DFT results

transition-state theory on rev-vdW-DF2//r2SCAN+rVV10 (no better than guessing on published processes) gives the initial uptake of HfCl4 after the inhibitor bis(dimethylamino)dimethylsilane (100 Pa; a full layer wherever it stays) on bare W(110) versus amorphous SiO2 with 4.1 OH per nm² (precursor at 10 Pa) (remark: this method missed its lab check on sticking probabilities; first steps on ideal surfaces, not a film's selectivity; one patch of a glass that a learned potential made; the limits are for a further step that takes 1 s or no time; the slab has a lower form; this approach missed its lab check on selectivity; uptake on SiO2 is rough; uptake on W(110) is rough) a lower limit of log10 r_uptake(W(110)) − log10 r_uptake(SiO2) at 150 °C of -6.5, a lower limit of log10 r_uptake(W(110)) − log10 r_uptake(SiO2) at 250 °C of -7.7, an upper limit of the log10 uptake-rate ratio W(110)/SiO2 at 150 °C of -3.2 and an upper limit of the log10 uptake-rate ratio W(110)/SiO2 at 250 °C of -2.5.